First-principles data

At the r²SCAN level, orthorhombic CaYbAgSi₃ (Fmmm) shows a colour CIELAB (L*) of 71, a colour CIELAB (a*) of 0.00, a colour CIELAB (b*) of -4 and a colour CIELAB (C*) of 4.
At the r²SCAN level, monoclinic AgAuSe₂ (P2₁/c) shows an interband ε2 (0.5 eV) of 6.2, an interband ε2 (0.75 eV) of 9.4, an interband ε2 (1 eV) of 34, an interband ε2 (1.25 eV) of 25, an interband ε2 (1.5 eV) of 14 and an interband ε2 (2 eV) of 12.
At the r²SCAN+U level, trigonal FePdIrO₆ (P3̄1c) shows a site moments (Fe) of 3.81 μB, a site moments (Pd) of 0.12 μB, a site moments (Ir) of -0.63 μB and a site moments (O) of -0.06 μB.
At the r²SCAN level, trigonal BaPdIrO₆ (P312) shows a magnetic moment of 0.00 μB/atom.